ThZrGe$_{2}$O$_{8}$ [I$\bar{4}$m2, No. 119] by HSE06 → calculated lowest direct bandgap 5.82 eV, calculated energy gap including spin-orbit interaction 5.34 eV, calculated lowest direct bandgap including spin-orbit interaction 5.57 eV
monoclinic ordered CsLiPSe3 [C2/m, no. 12] by HSE06 → calculated E$_{g}$ 2.4 eV
Sn$_{3}$Sb [C222, No. 21] by r²SCAN+rVV10 → DOS(E$_{F}$) 0.52 per eV per atom
SrPd$_{2}$SiAs [I4mm, No. 107] by r2SCAN → Pd–Si nearest-neighbor distance 2.45 Å, Si–As nearest-neighbor distance 2.46 Å, Sr–As nearest-neighbor distance 3.25 Å
CrH$_{2}$P$_{3}$O$_{10}$ [P2$_{1}$/c, No. 14] by r²SCAN+U → main component V$_{zz}$ of the EFG tensor at Cr -1.39 ×10²¹ V/m², chromium electric field gradient (EFG) asymmetry parameter 0.19, Cr quadrupolar coupling constant C$_{Q}$ (absolute value) 5.03 MHz, highest-frequency Cr NQR line 2.53 MHz
Pt$_{5}$GeSi [P4/mmm, No. 123] by r2SCAN → average Bader charge of Pt -0.50 e, average Bader charge of Ge 0.79 e, average Bader charge of Si 1.70 e
MoPdPt$_{4}$ [C2/m, No. 12] by r2SCAN → optical dielectric constant (real part, 633 nm) -7.4, imaginary part of the relative permittivity at 633 nm 43
MgIr3 [Cmmm] by r2SCAN → 450 nm reflectance 68 %, 550 nm reflectance 71 %, 633 nm reflectance 74 %, 650 nm reflectance 74 %
HfRu$_{2}$RhB [P4/mmm, No. 123] by r2SCAN → DOS(E$_{F}$) (with SOC) 0.33 per eV per atom, cohesive energy E$_{c}$ including the spin-orbit interaction 6.56 eV per atom
Ag$_{4}$AuBr$_{5}$ [R3m, No. 160] by r²SCAN+rVV10 shifted to the HSE06 gap → n$_{o}$(589 nm) 2.02, index of refraction along c at a wavelength of 589 nm 2.10
Ge2ON2 [Cmc21] by r2SCAN → G-modulus 65.7 GPa, Young modulus 157 GPa, Poisson's ratio (μ) 0.19, mass density 4.55 g/cm³, inverse volume compressibility 84.3 GPa, universal elastic anisotropy index 0.97
Ca2Pd6GeB [R-3m] by r2SCAN → optical dielectric constant (real part, 633 nm) 0.43, imaginary part of the relative permittivity at 633 nm 20